First-principles data

α-quartz silicon(IV) oxide (space group P3221, trigonal), N(O)–F(i) pair, lowest-energy structure taken separately for each charge by HSE (remark: not checked against measurements) -> relaxation volume in charge state +1 with the Fermi level at the valence band maximum 8.6 Å^3, relaxation volume at charge +1, Fermi level at the bottom of the conduction band 25.5 Å^3
B2 RuAl (space group Pm-3m), Nb on Al's site by RPBE (remark: not checked against measurements) -> V_rel 5.1 Å^3, strain derivative of the formation energy under tensile biaxial strain in the (001) plane -65 meV/%, ∂E_form/∂ε for [100] uniaxial loading with free lateral relaxation, tensile strain positive -22 meV/%
hexagonal close-packed elemental ruthenium, V(Ru), at the global minimum of its migration energy profile by GGA-PBEsol (remark: this method missed its lab check) -> V_rel -4.1 Å^3
bcc molybdenum, Ga(Mo) by r²SCAN (remark: the same calculation in PBEsol missed its lab check) -> V_rel -1.4 Å^3, strain derivative of the formation energy under tensile biaxial strain in the (110) plane 27 meV/%, ∂E_form/∂ε for [100] uniaxial loading with free lateral relaxation, tensile strain positive 12 meV/%